First-principles data

AsCa2MgN (P4/mmm) was studied in r2SCAN meta-GGA, where its formation energy equals -1.16 eV/atom. Within LDA (VWN), ordered In0.6Al0.4P (R3m) is found to have a harmonic average of the effective mass of holes over crystal directions of 0.213 m_0. Within DFT (PBEsol), an isolated sheet of ordered W0.5Mo0.5O3 (ε_biax = -1% in plane) (remark: doubtful) is found to have an ionisation energy of 8.79 eV. Ti4O5 (I4/m) (-1% biaxial strain in the (001) plane) was studied in HSE06 hybrid DFT, where its density of electronic states g(E) within roughly 0.2 eV on either side of the Fermi level equals 0.259 states/eV per atom, its energy difference ΔE with respect to the unstrained lattice equals 3.140 meV per atom and its half-trace of the in-plane stress tensor (compression negative) equals -5.371 GPa.